[r2SCAN meta-GGA] Hf₃ZrO₈(112) (space group No. 121), 2 O termination above 2 O and Hf₃Zr, from the bulk band edges: CBM depth below vacuum = 2.52 eV